formula	symmetry	functional	result
Pt2IrZn	Cmmm	HSE	density of states within about 0.2 eV of the Fermi energy 0.523 states/eV per atom; average vF 6.736 10⁵ m/s; Hill-averaged shear modulus GH 117.8 GPa; modulus of elasticity (Hill average) 307.4 GPa; Poisson's ratio (Voigt–Reuss–Hill average) 0.304; longitudinal acoustic velocity (polycrystalline average) 4.740 km/s
Ca2Sc3GaTe8	Pm	PET-OMat-S (machine-learned potential)	formation enthalpy -1.0 eV/atom